amorphous SiO2 with 4.1 OH per 100 Å² of surface, HfCl4 adsorbed on a full inhibitor layer of bis(dimethylamino)dimethylsilane (bound by SiMe2(NMe2)2 + H* → SiC4H12N* + C2H7N; 2.1 per nm²), surface cell area 1.45 nm²; transition-state theory on rev-vdW-DF2//r2SCAN+rVV10 (remark: not checked against measurements; one patch of a glass that a learned potential made; the slab has a lower form; with estimated vibrations); Arrhenius activation energy of molecular desorption (250 °C) 0.75 eV; log10 of the rate constant of molecular desorption in s⁻¹ (150 °C) 9.1; log10 of the rate constant of molecular desorption in s⁻¹ (250 °C) 10.8; log10 of the rate constant of molecular desorption in s⁻¹ (350 °C) 11.9